[PBEsol] Ca2YAgSe4 (space group P2/m): directionally averaged hole effective mass (harmonic mean) = 0.492 m₀, G_VRH = 28.55 GPa, Hill-averaged Young's modulus = 73.99 GPa, isotropic Poisson ratio (VRH) = 0.296, longitudinal acoustic velocity (polycrystalline average) = 4.396 km s⁻¹, shear sound speed (polycrystalline) = 2.367 km s⁻¹
[mTASK] BaCu2SiS4 (space group I-42m) (remark: doubtful): directionally averaged hole effective mass (harmonic mean) = 0.916 m₀